Simulation summary

## YSi₃N₅ (P2₁2₁2₁, No. 19), substitutional Ho on the Y site, in the growth that favours it most
r²SCAN with HSE06 band edges results
remark: further charges may be stable
formation energy with Fermi level in mid gap: 0.13 eV

## Mg₃V₂O₈ (magnesium vanadium oxide) (R-3m, No. 166), substitutional Cl on the O site, site 18h at 0.15 0.85 0.58, in the growth that favours it most
r²SCAN with HSE06 band edges results
formation energy with Fermi level in mid gap: 1.29 eV

## Bi2P4O13 (C2/c), La on Bi's site, in the growth that favours it most
r²SCAN with HSE06 band edges results
remark: further charges may be stable
formation energy with Fermi level in mid gap: 0.04 eV

## antifluorite Mg₂Sn (Fm-3m, No. 225), Mg-site vacancy, in the growth that favours it most
r²SCAN with HSE06 band edges results
formation energy with Fermi level in mid gap: 1.02 eV